Calculated properties

r2SCAN+U run on sodium calcium tungsten oxide Na3Ca2WO6 [C2/m] (remark: without LO-TO splitting) finished: highest zone-center phonon frequency = 683 cm-1
r2SCAN run on yttrium bismuth iridium oxide Y2BiIrO8 [Cmmm] finished: rms displacement at 298 K (Y, a) = 0.082 Å, rms displacement at 298 K (Y, b) = 0.074 Å, rms displacement at 298 K (Y, c) = 0.058 Å, rms displacement at 298 K (Bi, a) = 0.061 Å, rms displacement at 298 K (Bi, b) = 0.078 Å, rms displacement at 298 K (Bi, c) = 0.056 Å
r2SCAN run on chromium tetraphosphide (CrP4) [C2/c] (remark: without LO-TO splitting) finished: highest zone-center phonon frequency = 518 cm-1
r2SCAN run on strontium tin oxide Sr2Sn3O8 [C2/m] finished: volume = 14.9 Å³/atom
HSE06+SOC run on In5As3Se3 [Pmm2], holes finished: Seebeck coefficient at 600 K (doping 1e+18 per cm³) = 617 μV/K, Seebeck coefficient at 600 K (doping 1e+19 per cm³) = 420 μV/K, Seebeck coefficient at 600 K (doping 1e+20 per cm³) = 228 μV/K, Seebeck coefficient at 600 K (doping 1e+21 per cm³) = 74 μV/K
r2SCAN+rVV10 run on KScTeSe [R3m] finished: rms displacement along one axis at 298 K (K) = 0.128 Å, rms displacement along one axis at 298 K (Sc) = 0.100 Å, rms displacement along one axis at 298 K (Te) = 0.096 Å, rms displacement along one axis at 298 K (Se) = 0.097 Å
HSE06+SOC run on lead titanium oxide Pb2TiO4 [Pnma], p-type conduction finished: Seebeck coefficient at 600 K (doping 1e+18 per cm³) = 697 μV/K, Seebeck coefficient at 600 K (doping 1e+19 per cm³) = 499 μV/K, Seebeck coefficient at 600 K (doping 1e+20 per cm³) = 303 μV/K, Seebeck coefficient at 600 K (doping 1e+21 per cm³) = 124 μV/K
r2SCAN+rVV10 run on Ag2CdSSnTe3 [Cm] (remark: may be too low, without LO-TO splitting) finished: highest phonon frequency = 309 cm-1
r2SCAN+U run on MnAlSiO5 [Pnnm] (remark: without LO-TO splitting) finished: highest zone-center phonon frequency = 1053 cm-1
r2SCAN+rVV10 run on La2ZnS4 [Pnma] finished: isochoric specific heat at 298 K = 0.345 J/(g K)
r2SCAN+U and HSE06 run on FePdF6 [R-3] finished: highest polar longitudinal frequency = 646 cm-1
r2SCAN run on Ba2ZnGe2O7 [P-421m] finished: percent change of axes for 1 percent of volume (a) = 0.32, percent change of axes for 1 percent of volume (c) = 0.37
r2SCAN+SOC run on indium fluoride InF2 [C2/c] finished: undoped Seebeck coefficient (best conducting, 900 K) = 20 μV/K, undoped Seebeck coefficient (second, 900 K) = -313 μV/K, undoped Seebeck coefficient (third, 900 K) = -861 μV/K
r2SCAN run on SrCa3O4 [Pm-3m] finished: strongest infrared line = 220 cm-1, strongest infrared line's intensity = 4203 km/mol, total infrared intensity = 5436 km/mol, highest polar longitudinal frequency = 545 cm-1
r2SCAN run on aluminum tin sulfide Al4SnS7 [Pmn2_1], at 300 K finished: frequency below which heat is carried (50%) = 32 cm-1, frequency below which heat is carried (90%) = 146 cm-1
r2SCAN+U run on BiMn3(BO3)4 [C2], at 600 K finished: lattice thermal conductivity = 2.5 W/(m K), isotopically pure lattice thermal conductivity = 2.5 W/(m K), lattice thermal conductivity in 100 nm grains = 2.3 W/(m K), lattice thermal diffusivity = 0.73 mm²/s, isochoric heat capacity = 3.43 MJ/(m³ K), heat capacity weighted anharmonic linewidth percent of frequency = 3.8
r2SCAN and r2SCAN+rVV10 run on HgCd3Te4 [P-4m2] finished: refractive indices for light polarised (across c) = 2.970, refractive indices for light polarised (along c) = 2.938
r2SCAN run on BiIn2SbO8 [Cmmm], at 600 K finished: frequency below which heat is carried in 100 nm grains (50%) = 96 cm-1, frequency below which heat is carried in 100 nm grains (90%) = 246 cm-1
r2SCAN run on zirconium titanium nitride Zr3TiN4 [R-3m] (remark: without LO-TO splitting) finished: highest zone-center phonon frequency = 527 cm-1
r2SCAN+SOC run on monoclinic silver antimony disulfide [C2/c], conduction electrons finished: Seebeck coefficient at 900 K (doping 1e+18 per cm³) = -658 μV/K, Seebeck coefficient at 900 K (doping 1e+19 per cm³) = -461 μV/K, Seebeck coefficient at 900 K (doping 1e+20 per cm³) = -265 μV/K, Seebeck coefficient at 900 K (doping 1e+21 per cm³) = -93 μV/K
r2SCAN run on NaNd2OsO6 [P21/c], at 300 K finished: lattice thermal conductivity within one 100 nm grain (a) = 2.2 W/(m K), lattice thermal conductivity within one 100 nm grain (b) = 2.5 W/(m K), lattice thermal conductivity within one 100 nm grain (c) = 2.0 W/(m K)
r2SCAN run on C49 hafnium disilicide [Cmcm], at 300 K finished: median speed (heat carriers along the worst direction) = 2.5 km/s, median lifetime (heat carriers along the worst direction) = 42 ps
r2SCAN run on digallium pentatelluride (Ga2Te5) [I4/m] finished: mean static permittivity = 21.7, mean polar phonon = 19 meV, mean phonon = 14 meV
r2SCAN run on sodium yttrium sulfide (NaYS2) [R-3m], at 300 K finished: frequency below which heat is carried (50%) = 84 cm-1, frequency below which heat is carried (90%) = 159 cm-1